Li3VO4 (Pmn21) was studied in DFT (r2SCAN), where its electronic part of the relative permittivity at the r²SCAN level equals 3.07. Within DFT (r2SCAN), needle-like strontium hafnium selenide (Pnma) is found to have an electronic part of the relative permittivity at the r²SCAN level of 7.73.